Relaxed structures from a DFT study of Mn substituting for Al at the coincidence interface of Al-terminated θ-CuAl2(001) with Ti(0001)

They can include metastable forms and reference structures, such as a clean host or a free molecule. Learned potentials proposed many of the starting structures, and made any amorphous part.

A periodic cell (Al59Cu30MnTi60, net moment 2.3 μB), relaxed in r2SCAN with the first 33 atoms held:
150
Lattice="6.0007 6.0007 0 -12.0015 6.0007 0 -1.7239 -0.3663 21.6312" pbc="T T T"
Cu -4.832 5.656 0.276
Al -7.832 8.625 0.277
Al -4.163 10.399 0.41
Al -1.536 2.36 0.466
Ti 0.922 6.165 18.392
Ti -7.492 8.605 18.368
Ti -3.84 4.972 18.502
Ti -0.301 1.353 18.566
Ti -6.139 2.636 18.611
Ti 3.599 5.186 18.623
Ti -8.747 3.722 18.656
Ti -0.957 4.064 18.813
Ti -9.323 6.45 18.86
Ti -4.796 7.582 18.874
Ti 1.766 3.114 19.14
Ti -6.548 5.341 19.232
Ti -2.065 6.854 19.246
Ti -3.009 1.9 19.301
Ti -5.499 10.45 19.293
Cu -2.578 4.207 20.701
Cu 0.561 7.338 20.675
Cu -8.02 9.751 20.707
Al -4.906 3.702 20.839
Cu -11.01 6.674 20.825
Al 1.985 5.353 20.946
Al -6.831 7.6 20.859
Al -1.377 0.163 21.082
Al -0.518 2.738 21.098
Al -9.131 5.097 21.092
Al -7.426 2.849 21.201
Al -4.099 6.186 21.247
Cu -3.94 8.69 21.194
Al -0.828 5.589 21.53
Cu -3.818 7.804 1.303
Cu -6.853 10.856 1.308
Cu -0.98 4.821 1.387
Cu -10.007 7.78 1.398
Cu 2.055 7.75 1.379
Cu -6.708 4.521 1.482
Al -7.88 6.679 2.381
Al -5.967 8.687 2.457
Al 0.059 2.764 2.644
Al -2.979 3.801 2.578
Al 3.049 3.83 2.577
Al 1.096 5.74 2.647
Al -1.936 6.8 2.578
Al 4.132 6.765 2.628
Al -2.798 9.728 2.592
Al -10.784 5.685 2.68
Al -4.873 5.784 2.717
Al 0.044 8.611 2.72
Cu -6.858 10.731 3.724
Cu -3.883 1.764 3.777
Cu -6.901 4.791 3.838
Cu -0.937 4.785 3.77
Cu -9.875 7.747 3.778
Cu -3.942 7.832 3.756
Al -1.839 2.725 4.945
Al 3.058 5.682 4.926
Al -3.006 5.769 4.926
Al -7.865 8.736 4.945
Al 0.064 0.799 4.964
Al -4.845 3.829 4.979
Al 1.137 3.841 4.958
Al -8.913 5.73 5.033
Al -5.98 6.864 5.001
Al 0.01 6.876 4.966
Al -4.832 9.839 4.989
Al -1.911 8.796 5.066
Cu -0.952 4.835 6.138
Cu -6.877 10.758 6.147
Cu -3.896 1.758 6.152
Cu -6.855 4.802 6.24
Cu -9.923 7.788 6.18
Cu -3.953 7.82 6.179
Al -1.806 0.788 7.189
Al 1.197 5.651 7.248
Al -1.921 6.935 7.215
Al 0.001 2.807 7.274
Al 3.143 3.746 7.337
Al -3.024 3.873 7.264
Al -4.905 5.838 7.347
Al -5.875 2.747 7.354
Al -10.829 5.728 7.408
Al -7.859 6.808 7.395
Al -5.919 8.764 7.418
Mn -2.875 9.822 7.532
Cu -3.693 1.667 8.535
Cu -1.054 5.022 8.526
Cu -9.997 7.827 8.629
Cu -6.872 10.803 8.647
Cu -3.896 7.794 8.701
Cu -6.737 4.707 8.754
Al -0.421 1.175 9.485
Al 2.98 5.281 9.646
Al -1.477 8.235 9.555
Al -3.492 5.609 9.675
Al -8.873 5.741 9.676
Al -4.768 9.935 9.685
Al -2.191 3.248 9.786
Al 0.627 3.689 9.782
Al 0.592 6.468 9.762
Al -7.907 8.723 9.781
Al -5.945 6.85 9.852
Al -4.963 3.243 9.977
Ti -1.413 5.525 11.337
Ti -3.249 1.287 11.424
Ti -10.338 7.667 11.387
Ti -7.045 4.302 11.512
Ti -3.256 8.086 11.511
Ti -6.725 11.547 11.54
Ti -7.829 6.93 11.883
Ti -5.967 8.856 11.892
Ti 1.272 5.003 11.969
Ti -0.832 2.529 12.057
Ti -3.452 3.949 12.103
Ti -0.022 7.651 12.121
Ti -9.806 4.84 12.16
Ti -4.872 6.121 12.377
Ti -8.504 9.589 12.37
Ti -2.1 6.99 13.904
Ti -5.61 3.43 14.043
Ti -0.992 4.524 14.001
Ti 3.778 5.713 13.98
Ti -3.151 2.241 14.113
Ti 1.433 3.318 14.115
Ti -9.454 6.856 14.054
Ti -5.76 10.572 14.083
Ti -8.344 3.619 14.204
Ti -6.875 5.773 14.152
Ti -4.519 8.127 14.158
Ti -0.093 1.19 14.45
Ti 1.158 6.078 14.407
Ti -7.212 8.355 14.52
Ti -3.587 4.908 14.709
Ti -0.301 7.562 16.025
Ti -8.687 9.934 16.108
Ti -9.853 5.042 16.211
Ti -1.459 2.753 16.347
Ti -5.113 6.348 16.365
Ti -3.027 0.6 16.501
Ti -6.682 4.166 16.57
Ti 0.722 4.232 16.621
Ti -1.741 5.427 16.64
Ti -7.74 6.599 16.641
Ti -10.238 7.715 16.614
Ti -5.418 8.996 16.649
Ti -4.16 3.01 16.695
Ti -12.513 5.417 16.669
Ti -2.92 7.889 16.678

A periodic cell (Al59Cu30MnTi60, net moment 6.4 μB), relaxed in r2SCAN with the first 33 atoms held:
150
Lattice="6.0007 6.0007 0 -12.0015 6.0007 0 -1.7239 -0.3663 21.6312" pbc="T T T"
Cu -4.832 5.656 0.276
Al -7.832 8.625 0.277
Al -4.163 10.399 0.41
Al -1.536 2.36 0.466
Ti 0.922 6.165 18.392
Ti -7.492 8.605 18.368
Ti -3.84 4.972 18.502
Ti -0.301 1.353 18.566
Ti -6.139 2.636 18.611
Ti 3.599 5.186 18.623
Ti -8.747 3.722 18.656
Ti -0.957 4.064 18.813
Ti -9.323 6.45 18.86
Ti -4.796 7.582 18.874
Ti 1.766 3.114 19.14
Ti -6.548 5.341 19.232
Ti -2.065 6.854 19.246
Ti -3.009 1.9 19.301
Ti -5.499 10.45 19.293
Cu -2.578 4.207 20.701
Cu 0.561 7.338 20.675
Cu -8.02 9.751 20.707
Al -4.906 3.702 20.839
Cu -11.01 6.674 20.825
Al 1.985 5.353 20.946
Al -6.831 7.6 20.859
Al -1.377 0.163 21.082
Al -0.518 2.738 21.098
Al -9.131 5.097 21.092
Al -7.426 2.849 21.201
Al -4.099 6.186 21.247
Cu -3.94 8.69 21.194
Al -0.828 5.589 21.53
Cu -3.816 7.813 1.312
Cu -6.87 10.85 1.299
Cu -0.996 4.828 1.385
Cu -10.005 7.79 1.387
Cu 2.053 7.754 1.379
Cu -6.727 4.521 1.493
Al -7.886 6.686 2.388
Al -5.97 8.688 2.459
Al 0.056 2.765 2.637
Al -2.987 3.804 2.586
Al 3.038 3.84 2.56
Al -10.825 5.721 2.65
Al 1.086 5.746 2.639
Al -1.936 6.806 2.586
Al 4.132 6.766 2.626
Al -2.839 9.761 2.619
Al -4.888 5.789 2.725
Al 0.045 8.61 2.72
Cu -6.874 10.73 3.711
Cu -3.881 1.763 3.779
Cu -0.943 4.779 3.767
Cu -9.881 7.765 3.762
Cu -3.948 7.84 3.772
Cu -6.924 4.79 3.855
Al -1.813 2.694 4.941
Al 1.138 3.841 4.948
Al 3.062 5.679 4.923
Al -3.01 5.758 4.929
Al -7.869 8.735 4.935
Al 0.104 0.761 5.007
Al -4.851 3.818 4.986
Al -8.949 5.756 5.028
Al 0.035 6.847 4.969
Al -5.986 6.86 5.011
Al -1.881 8.747 5.025
Al -4.856 9.858 4.985
Cu -0.947 4.799 6.134
Cu -6.895 10.732 6.139
Cu -3.866 1.744 6.153
Cu -9.9 7.813 6.168
Cu -3.935 7.826 6.191
Cu -6.886 4.77 6.251
Al -1.775 0.753 7.197
Al -1.888 6.898 7.211
Al 0.037 2.778 7.27
Al 3.139 3.757 7.334
Al -3.029 3.87 7.261
Al 1.193 5.645 7.252
Al -5.854 2.699 7.354
Mn -10.832 5.726 7.443
Al -4.923 5.836 7.356
Al -7.885 6.835 7.384
Al -5.933 8.778 7.42
Al -2.887 9.821 7.491
Cu -3.674 1.647 8.539
Cu -1.048 4.99 8.519
Cu -9.979 7.869 8.646
Cu -6.788 4.679 8.727
Cu -3.874 7.818 8.687
Cu -6.902 10.779 8.673
Al -0.388 1.16 9.489
Al -1.47 8.214 9.552
Al 2.962 5.257 9.668
Al -3.481 5.615 9.662
Al -8.906 5.786 9.673
Al -4.785 9.96 9.686
Al -2.191 3.236 9.785
Al 0.605 3.689 9.801
Al 0.591 6.453 9.761
Al -5.952 6.83 9.833
Al -7.901 8.721 9.8
Al -4.97 3.246 9.954
Ti -1.423 5.519 11.342
Ti -3.264 1.291 11.418
Ti -10.336 7.709 11.4
Ti -7.058 4.297 11.493
Ti -3.245 8.1 11.51
Ti -6.745 11.547 11.547
Ti -7.826 6.92 11.888
Ti -5.951 8.838 11.887
Ti 1.269 5.004 11.982
Ti -0.843 2.517 12.056
Ti -3.472 3.941 12.089
Ti -0.028 7.646 12.105
Ti -9.823 4.864 12.159
Ti -4.864 6.122 12.358
Ti -8.489 9.592 12.394
Ti -2.092 6.99 13.903
Ti -5.608 3.422 14.041
Ti -0.986 4.522 14.001
Ti 3.783 5.718 13.989
Ti -3.154 2.236 14.105
Ti 1.438 3.316 14.117
Ti -9.438 6.856 14.068
Ti -5.76 10.565 14.082
Ti -8.342 3.623 14.179
Ti -6.861 5.772 14.152
Ti -4.51 8.124 14.158
Ti 1.156 6.077 14.417
Ti -0.077 1.181 14.455
Ti -7.198 8.35 14.526
Ti -3.579 4.9 14.694
Ti -0.298 7.561 16.029
Ti -8.685 9.932 16.108
Ti -9.849 5.037 16.206
Ti -1.458 2.752 16.34
Ti -5.105 6.346 16.362
Ti -3.025 0.599 16.505
Ti -6.682 4.164 16.566
Ti 0.723 4.228 16.624
Ti -1.741 5.426 16.635
Ti -7.735 6.596 16.643
Ti -10.234 7.712 16.62
Ti -5.414 8.994 16.65
Ti -4.159 3.01 16.69
Ti -12.511 5.414 16.671
Ti -2.916 7.895 16.676

A periodic cell (Al59Cu30MnTi60, net moment 6.8 μB), relaxed in r2SCAN with the first 33 atoms held:
150
Lattice="6.0007 6.0007 0 -12.0015 6.0007 0 -1.7239 -0.3663 21.6312" pbc="T T T"
Cu -4.832 5.656 0.276
Al -7.832 8.625 0.277
Al -4.163 10.399 0.41
Al -1.536 2.36 0.466
Ti 0.922 6.165 18.392
Ti -7.492 8.605 18.368
Ti -3.84 4.972 18.502
Ti -0.301 1.353 18.566
Ti -6.139 2.636 18.611
Ti 3.599 5.186 18.623
Ti -8.747 3.722 18.656
Ti -0.957 4.064 18.813
Ti -9.323 6.45 18.86
Ti -4.796 7.582 18.874
Ti 1.766 3.114 19.14
Ti -6.548 5.341 19.232
Ti -2.065 6.854 19.246
Ti -3.009 1.9 19.301
Ti -5.499 10.45 19.293
Cu -2.578 4.207 20.701
Cu 0.561 7.338 20.675
Cu -8.02 9.751 20.707
Al -4.906 3.702 20.839
Cu -11.01 6.674 20.825
Al 1.985 5.353 20.946
Al -6.831 7.6 20.859
Al -1.377 0.163 21.082
Al -0.518 2.738 21.098
Al -9.131 5.097 21.092
Al -7.426 2.849 21.201
Al -4.099 6.186 21.247
Cu -3.94 8.69 21.194
Al -0.828 5.589 21.53
Cu -3.809 7.807 1.301
Cu -6.863 10.857 1.299
Cu -0.978 4.818 1.386
Cu 2.057 7.748 1.38
Cu -9.997 7.779 1.398
Cu -6.718 4.528 1.493
Al -7.868 6.695 2.395
Al -5.951 8.697 2.44
Al 0.069 2.764 2.636
Al -2.987 3.807 2.579
Al 3.053 3.816 2.584
Al 1.103 5.727 2.642
Al -1.928 6.796 2.572
Al 4.132 6.766 2.622
Al -2.814 9.744 2.604
Al -10.8 5.696 2.672
Al -4.885 5.79 2.728
Al 0.051 8.611 2.717
Cu -6.868 10.731 3.71
Cu -3.881 1.759 3.776
Cu -0.936 4.776 3.765
Cu -9.867 7.746 3.784
Cu -3.931 7.831 3.755
Cu -6.911 4.795 3.857
Al -1.845 2.722 4.941
Al -3 5.746 4.92
Al 3.049 5.677 4.92
Al 0.047 0.798 4.95
Al -4.855 3.819 4.989
Al 1.139 3.823 4.96
Al -8.947 5.717 5.017
Al 0.045 6.834 4.963
Al -5.97 6.868 5.031
Al -7.848 8.73 4.97
Al -1.869 8.728 5.009
Al -4.882 9.804 5.004
Cu -0.939 4.798 6.135
Cu -6.907 10.773 6.134
Cu -3.888 1.754 6.154
Cu -9.939 7.755 6.184
Cu -3.897 7.788 6.173
Cu -6.909 4.749 6.252
Al -1.818 0.781 7.189
Al -1.869 6.881 7.207
Al 0.004 2.785 7.276
Al 3.161 3.718 7.35
Al -3.042 3.886 7.268
Al 1.215 5.626 7.256
Al -5.859 2.7 7.357
Al -10.9 5.709 7.394
Al -4.943 5.851 7.368
Al -7.86 6.826 7.384
Mn -5.961 8.717 7.416
Al -2.917 9.777 7.46
Cu -3.693 1.659 8.543
Cu -1.034 4.977 8.524
Cu -10.024 7.788 8.627
Cu -6.82 4.651 8.721
Cu -3.834 7.791 8.689
Cu -6.892 10.816 8.665
Al -0.454 1.172 9.498
Al -1.464 8.195 9.557
Al 2.978 5.257 9.672
Al -3.487 5.603 9.672
Al -8.89 5.754 9.686
Al -7.895 8.694 9.739
Al -4.782 9.925 9.652
Al -2.203 3.244 9.794
Al 0.629 3.67 9.79
Al 0.598 6.447 9.764
Al -5.954 6.836 9.79
Al -4.977 3.243 9.964
Ti -1.418 5.516 11.342
Ti -3.253 1.28 11.43
Ti -10.339 7.665 11.386
Ti -7.055 4.296 11.494
Ti -3.242 8.09 11.516
Ti -6.703 11.565 11.573
Ti -7.817 6.922 11.89
Ti -5.955 8.844 11.859
Ti 1.256 4.995 11.981
Ti -0.841 2.538 12.067
Ti -3.475 3.943 12.096
Ti -9.817 4.837 12.145
Ti -0.025 7.646 12.117
Ti -4.89 6.122 12.339
Ti -8.497 9.595 12.335
Ti -2.098 6.985 13.905
Ti -5.616 3.419 14.045
Ti -0.991 4.521 14.005
Ti 3.773 5.704 13.977
Ti -9.458 6.846 14.046
Ti -3.156 2.239 14.115
Ti 1.441 3.313 14.11
Ti -4.526 8.112 14.149
Ti -5.759 10.558 14.084
Ti -8.355 3.615 14.185
Ti -6.872 5.765 14.151
Ti -0.095 1.182 14.447
Ti 1.154 6.079 14.412
Ti -7.219 8.35 14.502
Ti -3.594 4.906 14.695
Ti -0.302 7.556 16.033
Ti -8.684 9.93 16.111
Ti -9.851 5.034 16.21
Ti -1.458 2.752 16.342
Ti -5.115 6.344 16.366
Ti -3.026 0.598 16.5
Ti -6.69 4.163 16.569
Ti 0.723 4.228 16.622
Ti -1.747 5.423 16.632
Ti -7.742 6.599 16.635
Ti -10.239 7.709 16.607
Ti -5.424 8.991 16.64
Ti -4.162 3.01 16.691
Ti -12.512 5.414 16.667
Ti -2.925 7.89 16.674

A periodic cell (Al59Cu30MnTi60, net moment 4.5 μB), relaxed in r2SCAN with the first 33 atoms held:
150
Lattice="6.0007 6.0007 0 -12.0015 6.0007 0 -1.7239 -0.3663 21.6312" pbc="T T T"
Cu -4.832 5.656 0.276
Al -7.832 8.625 0.277
Al -4.163 10.399 0.41
Al -1.536 2.36 0.466
Ti 0.922 6.165 18.392
Ti -7.492 8.605 18.368
Ti -3.84 4.972 18.502
Ti -0.301 1.353 18.566
Ti -6.139 2.636 18.611
Ti 3.599 5.186 18.623
Ti -8.747 3.722 18.656
Ti -0.957 4.064 18.813
Ti -9.323 6.45 18.86
Ti -4.796 7.582 18.874
Ti 1.766 3.114 19.14
Ti -6.548 5.341 19.232
Ti -2.065 6.854 19.246
Ti -3.009 1.9 19.301
Ti -5.499 10.45 19.293
Cu -2.578 4.207 20.701
Cu 0.561 7.338 20.675
Cu -8.02 9.751 20.707
Al -4.906 3.702 20.839
Cu -11.01 6.674 20.825
Al 1.985 5.353 20.946
Al -6.831 7.6 20.859
Al -1.377 0.163 21.082
Al -0.518 2.738 21.098
Al -9.131 5.097 21.092
Al -7.426 2.849 21.201
Al -4.099 6.186 21.247
Cu -3.94 8.69 21.194
Al -0.828 5.589 21.53
Cu -3.824 7.805 1.302
Cu -6.873 10.852 1.302
Cu -1.019 4.831 1.393
Cu -10.02 7.777 1.391
Cu 2.04 7.755 1.388
Cu -6.722 4.508 1.476
Al -7.892 6.676 2.374
Al -5.982 8.678 2.459
Al 0.041 2.774 2.64
Al -3.019 3.817 2.597
Al 3.027 3.825 2.576
Al -1.963 6.795 2.606
Al 4.114 6.77 2.629
Al -2.822 9.729 2.586
Al -10.813 5.691 2.668
Al 1.071 5.739 2.651
Al -4.912 5.799 2.718
Al 0.033 8.608 2.735
Cu -6.889 10.73 3.717
Cu -3.9 1.767 3.789
Cu -6.941 4.778 3.827
Cu -0.972 4.781 3.779
Cu -9.903 7.752 3.77
Cu -3.962 7.838 3.762
Al 3.045 5.668 4.929
Al -7.86 8.702 4.925
Al 0.043 0.786 4.959
Al -1.859 2.718 4.96
Al -4.882 3.839 5.013
Al 1.124 3.829 4.959
Al -8.945 5.733 4.99
Al -3.057 5.77 4.968
Al -5.969 6.816 5.047
Al 0.023 6.835 4.985
Al -1.894 8.724 5.013
Al -4.874 9.832 4.964
Cu -0.957 4.799 6.146
Cu -3.889 1.735 6.163
Cu -6.943 4.722 6.218
Cu -9.912 7.761 6.175
Cu -3.927 7.86 6.189
Cu -6.881 10.718 6.153
Al -1.812 0.744 7.201
Al -5.877 2.696 7.349
Al -0.003 2.771 7.272
Al 3.144 3.721 7.342
Al -3.079 3.898 7.287
Al 1.198 5.625 7.261
Al -1.961 6.863 7.262
Al -10.876 5.742 7.39
Mn -4.946 5.832 7.362
Al -7.823 6.773 7.371
Al -5.923 8.705 7.432
Al -2.901 9.804 7.476
Cu -1.026 4.977 8.533
Cu -3.681 1.644 8.551
Cu -9.995 7.791 8.61
Cu -6.828 4.629 8.707
Cu -3.883 7.854 8.732
Cu -6.859 10.753 8.667
Al -0.421 1.162 9.489
Al -3.477 5.627 9.613
Al -1.472 8.235 9.566
Al 2.996 5.27 9.66
Al -8.82 5.803 9.718
Al -4.72 10.02 9.681
Al -2.186 3.243 9.788
Al 0.659 3.665 9.774
Al 0.59 6.456 9.763
Al -5.978 6.762 9.792
Al -7.938 8.674 9.774
Al -4.97 3.288 9.925
Ti -1.446 5.541 11.349
Ti -3.249 1.289 11.417
Ti -10.33 7.676 11.401
Ti -7.035 4.312 11.527
Ti -3.222 8.152 11.554
Ti -6.706 11.58 11.577
Ti -5.937 8.875 11.814
Ti -7.779 6.967 11.921
Ti 1.245 4.992 11.973
Ti -0.829 2.53 12.059
Ti -3.482 3.925 12.091
Ti -0.011 7.664 12.115
Ti -9.778 4.872 12.157
Ti -4.842 6.121 12.332
Ti -8.479 9.619 12.348
Ti -2.081 6.999 13.907
Ti -0.971 4.524 14.002
Ti 3.792 5.722 13.986
Ti -3.143 2.245 14.108
Ti 1.461 3.32 14.107
Ti -5.602 3.426 14.055
Ti -9.429 6.857 14.066
Ti -4.517 8.121 14.132
Ti -5.743 10.568 14.073
Ti -8.34 3.625 14.209
Ti -6.845 5.772 14.156
Ti 1.171 6.08 14.408
Ti -0.067 1.189 14.454
Ti -7.201 8.364 14.502
Ti -3.568 4.912 14.68
Ti -0.291 7.561 16.032
Ti -8.678 9.937 16.108
Ti -9.847 5.044 16.217
Ti -1.45 2.754 16.339
Ti -5.097 6.347 16.365
Ti -3.019 0.603 16.504
Ti -6.677 4.168 16.571
Ti 0.728 4.232 16.618
Ti -1.737 5.426 16.635
Ti -7.73 6.604 16.639
Ti -10.228 7.718 16.617
Ti -5.413 8.993 16.636
Ti -4.152 3.015 16.689
Ti -12.507 5.416 16.668
Ti -2.912 7.892 16.673

A periodic cell (Al59Cu30MnTi60, net moment 2.8 μB), relaxed in r2SCAN with the first 33 atoms held:
150
Lattice="6.0007 6.0007 0 -12.0015 6.0007 0 -1.7239 -0.3663 21.6312" pbc="T T T"
Cu -4.832 5.656 0.276
Al -7.832 8.625 0.277
Al -4.163 10.399 0.41
Al -1.536 2.36 0.466
Ti 0.922 6.165 18.392
Ti -7.492 8.605 18.368
Ti -3.84 4.972 18.502
Ti -0.301 1.353 18.566
Ti -6.139 2.636 18.611
Ti 3.599 5.186 18.623
Ti -8.747 3.722 18.656
Ti -0.957 4.064 18.813
Ti -9.323 6.45 18.86
Ti -4.796 7.582 18.874
Ti 1.766 3.114 19.14
Ti -6.548 5.341 19.232
Ti -2.065 6.854 19.246
Ti -3.009 1.9 19.301
Ti -5.499 10.45 19.293
Cu -2.578 4.207 20.701
Cu 0.561 7.338 20.675
Cu -8.02 9.751 20.707
Al -4.906 3.702 20.839
Cu -11.01 6.674 20.825
Al 1.985 5.353 20.946
Al -6.831 7.6 20.859
Al -1.377 0.163 21.082
Al -0.518 2.738 21.098
Al -9.131 5.097 21.092
Al -7.426 2.849 21.201
Al -4.099 6.186 21.247
Cu -3.94 8.69 21.194
Al -0.828 5.589 21.53
Cu -3.81 7.784 1.306
Cu -6.865 10.833 1.307
Cu -0.983 4.806 1.39
Cu 2.082 7.7 1.388
Cu -10.008 7.755 1.392
Cu -6.714 4.5 1.483
Al -7.872 6.656 2.377
Al -5.959 8.654 2.447
Al 0.068 2.752 2.639
Al -2.962 3.756 2.599
Al 3.041 3.795 2.583
Al 1.096 5.706 2.646
Al 4.149 6.741 2.64
Al -1.924 6.777 2.587
Al -2.812 9.711 2.598
Al -10.806 5.664 2.677
Al -4.859 5.73 2.723
Al 0.068 8.583 2.708
Cu -6.872 10.686 3.721
Cu -6.903 4.745 3.844
Cu -0.931 4.752 3.779
Cu -9.887 7.712 3.775
Cu 2.125 7.719 3.792
Cu -3.936 7.793 3.761
Al 3.058 5.629 4.943
Al -2.998 5.723 4.937
Al -7.873 8.677 4.947
Al 0.05 0.747 4.97
Al -1.827 2.682 4.96
Al -4.842 3.776 4.991
Al 1.128 3.784 4.983
Al -8.931 5.7 5.001
Al -5.976 6.818 4.991
Al 0.051 6.807 4.986
Al -1.872 8.702 5.011
Al -4.856 9.796 4.974
Cu -3.862 1.708 6.175
Cu -6.889 4.728 6.239
Cu -0.938 4.768 6.156
Cu -9.928 7.727 6.18
Cu -3.931 7.797 6.185
Cu -6.878 10.674 6.152
Al -1.8 0.663 7.221
Al -1.884 6.876 7.216
Al -0.031 2.712 7.294
Al -3.014 3.842 7.276
Al 1.216 5.603 7.273
Al -4.916 5.803 7.341
Al -5.838 2.653 7.361
Al 3.13 3.688 7.357
Al -7.875 6.785 7.366
Al -5.945 8.693 7.421
Al -2.917 9.83 7.439
Al -10.973 5.772 7.48
Cu -1.021 4.985 8.544
Cu -3.601 1.628 8.584
Cu -10.057 7.762 8.636
Cu -6.771 4.628 8.697
Cu -3.866 7.805 8.674
Cu -6.854 10.665 8.71
Mn -0.622 1.229 9.484
Al -1.473 8.228 9.567
Al 3.047 5.304 9.69
Al -3.497 5.602 9.658
Al -8.773 5.784 9.721
Al -4.662 9.984 9.654
Al -2.19 3.267 9.84
Al 0.625 3.615 9.819
Al 0.607 6.458 9.763
Al -5.971 6.795 9.83
Al -8.003 8.619 9.751
Al -4.96 3.228 9.96
Ti -1.44 5.557 11.349
Ti -10.4 7.573 11.385
Ti -3.245 1.299 11.457
Ti -7.012 4.315 11.515
Ti -12.6 5.686 11.506
Ti -3.293 8.069 11.493
Ti -5.988 8.978 11.779
Ti -7.764 6.991 11.931
Ti 1.192 5.025 11.995
Ti -0.855 2.657 12.124
Ti -3.493 3.96 12.107
Ti -0.02 7.659 12.129
Ti -9.712 4.802 12.155
Ti -8.552 9.633 12.287
Ti -4.9 6.13 12.36
Ti -2.118 7.014 13.909
Ti -0.98 4.578 14.033
Ti 3.797 5.718 13.954
Ti -9.463 6.852 14.036
Ti -3.15 2.255 14.13
Ti 1.441 3.332 14.118
Ti -5.609 3.429 14.057
Ti -4.559 8.145 14.108
Ti -5.736 10.593 14.056
Ti -6.882 5.761 14.168
Ti -8.351 3.604 14.271
Ti 1.184 6.094 14.429
Ti -0.091 1.21 14.451
Ti -7.239 8.382 14.468
Ti -3.588 4.918 14.706
Ti -0.309 7.568 16.034
Ti -8.682 9.948 16.105
Ti -9.856 5.056 16.227
Ti -1.455 2.77 16.344
Ti -5.116 6.36 16.359
Ti -3.013 0.608 16.5
Ti -6.681 4.176 16.583
Ti 0.727 4.239 16.628
Ti -1.745 5.435 16.649
Ti -7.742 6.616 16.634
Ti -10.236 7.725 16.605
Ti -5.431 9.001 16.62
Ti -4.16 3.014 16.698
Ti -12.51 5.424 16.656
Ti -2.932 7.887 16.674

A periodic cell (Al59Cu30MnTi60, net moment 4.6 μB), relaxed in r2SCAN with the first 33 atoms held:
150
Lattice="6.0007 6.0007 0 -12.0015 6.0007 0 -1.7239 -0.3663 21.6312" pbc="T T T"
Cu -4.832 5.656 0.276
Al -7.832 8.625 0.277
Al -4.163 10.399 0.41
Al -1.536 2.36 0.466
Ti 0.922 6.165 18.392
Ti -7.492 8.605 18.368
Ti -3.84 4.972 18.502
Ti -0.301 1.353 18.566
Ti -6.139 2.636 18.611
Ti 3.599 5.186 18.623
Ti -8.747 3.722 18.656
Ti -0.957 4.064 18.813
Ti -9.323 6.45 18.86
Ti -4.796 7.582 18.874
Ti 1.766 3.114 19.14
Ti -6.548 5.341 19.232
Ti -2.065 6.854 19.246
Ti -3.009 1.9 19.301
Ti -5.499 10.45 19.293
Cu -2.578 4.207 20.701
Cu 0.561 7.338 20.675
Cu -8.02 9.751 20.707
Al -4.906 3.702 20.839
Cu -11.01 6.674 20.825
Al 1.985 5.353 20.946
Al -6.831 7.6 20.859
Al -1.377 0.163 21.082
Al -0.518 2.738 21.098
Al -9.131 5.097 21.092
Al -7.426 2.849 21.201
Al -4.099 6.186 21.247
Cu -3.94 8.69 21.194
Al -0.828 5.589 21.53
Cu -3.817 7.8 1.307
Cu -6.87 10.846 1.3
Cu -0.984 4.815 1.395
Cu 2.07 7.714 1.392
Cu -10.018 7.769 1.381
Cu -6.721 4.506 1.486
Al -7.886 6.673 2.377
Al -5.976 8.672 2.46
Al 0.061 2.763 2.648
Al -2.979 3.781 2.591
Al 3.05 3.803 2.573
Al -1.934 6.791 2.589
Al 4.133 6.753 2.644
Al -2.826 9.731 2.607
Al -10.82 5.691 2.655
Al 1.104 5.707 2.656
Al -4.883 5.766 2.727
Al 0.053 8.591 2.718
Cu -6.873 10.716 3.715
Cu -3.885 1.735 3.794
Cu -6.918 4.769 3.845
Cu -0.937 4.768 3.78
Cu -9.889 7.728 3.754
Cu -3.948 7.817 3.766
Al 0.034 0.788 4.949
Al -3.022 5.755 4.937
Al -1.851 2.717 4.963
Al -4.864 3.815 4.99
Al 1.146 3.812 4.982
Al 3.06 5.641 4.958
Al -8.944 5.73 4.99
Al 0.028 6.839 4.982
Al -6.016 6.871 4.985
Al -7.914 8.748 4.986
Al -1.895 8.738 5.025
Al -4.867 9.828 4.96
Cu -0.97 4.817 6.148
Cu -6.858 10.766 6.145
Cu -3.898 1.756 6.165
Cu -6.916 4.792 6.245
Cu -9.977 7.737 6.152
Cu -3.973 7.839 6.194
Al -1.854 0.713 7.236
Al -1.929 6.908 7.224
Al -0.014 2.782 7.267
Mn 3.106 3.744 7.34
Al -3.054 3.893 7.274
Al 1.209 5.619 7.276
Al -5.885 2.707 7.359
Al -10.886 5.742 7.398
Al -4.952 5.853 7.359
Al -7.923 6.884 7.356
Al -5.998 8.781 7.424
Al -2.895 9.818 7.471
Cu -1.057 5.018 8.537
Cu -3.702 1.695 8.551
Cu -10.055 7.789 8.618
Cu -6.819 4.685 8.705
Cu -3.924 7.852 8.691
Cu -6.851 10.796 8.698
Al -0.44 1.19 9.498
Al 2.986 5.279 9.625
Al -1.491 8.236 9.566
Al 0.682 3.701 9.743
Al -3.482 5.657 9.663
Al -8.835 5.824 9.713
Al -7.978 8.701 9.733
Al -4.718 10.017 9.679
Al -2.202 3.274 9.79
Al 0.586 6.485 9.761
Al -5.994 6.812 9.833
Al -4.993 3.293 9.958
Ti -1.43 5.548 11.347
Ti -3.249 1.3 11.406
Ti -10.351 7.69 11.411
Ti -7.059 4.321 11.521
Ti -3.259 8.128 11.532
Ti -6.702 11.623 11.603
Ti -5.963 8.912 11.818
Ti -7.801 6.993 11.918
Ti 1.244 5.016 11.975
Ti -0.835 2.57 12.059
Ti -3.482 3.945 12.094
Ti -0.025 7.676 12.115
Ti -9.785 4.87 12.156
Ti -4.883 6.122 12.339
Ti -8.495 9.64 12.337
Ti -2.097 7.007 13.907
Ti -0.981 4.537 14.007
Ti 3.782 5.724 13.991
Ti -3.151 2.25 14.102
Ti 1.455 3.33 14.107
Ti -5.615 3.433 14.053
Ti -9.448 6.86 14.063
Ti -4.537 8.125 14.129
Ti -5.749 10.577 14.082
Ti -8.358 3.625 14.212
Ti -6.87 5.774 14.156
Ti -0.081 1.2 14.448
Ti 1.16 6.093 14.409
Ti -7.219 8.373 14.497
Ti -3.581 4.918 14.683
Ti -0.303 7.566 16.032
Ti -8.686 9.94 16.114
Ti -9.855 5.048 16.225
Ti -1.458 2.757 16.342
Ti -5.108 6.349 16.364
Ti -3.026 0.608 16.504
Ti -6.687 4.171 16.572
Ti 0.72 4.237 16.617
Ti -1.746 5.429 16.636
Ti -7.738 6.609 16.637
Ti -10.238 7.722 16.614
Ti -5.423 8.995 16.634
Ti -4.161 3.018 16.686
Ti -12.514 5.421 16.667
Ti -2.923 7.893 16.672
